Computed values

Crystal	Symmetry	System	Functional	Result
LaCo2Ga2B	P4/mmm	+1.12% shear strain between [100] and [001]	DFT-HSE06	density of electronic states g(E) within roughly 0.2 eV on either side of the Fermi level 0.269 states/eV per atom; spin polarisation in the vicinity of the Fermi level 61.95 %; largest on-site spin moment 1.397 μB; strain energy 0.506 meV per atom; shear stress component 0.945 GPa
SrLu2Se4	Fd-3m	-	DFT-HSE06	calculated smallest direct gap 3.295 eV
1T-titanium disulfide	-	+2% uniaxial strain along [11-20]	HSE06+D3(BJ)	calculated smallest direct gap 0.929 eV; strain energy 3.553 meV per atom; uniaxial stress (+ tensile, − compressive) 3.128 GPa
Ga7As6P	I-4m2	-	DFT (LDA)	calculated band gap 0.41 eV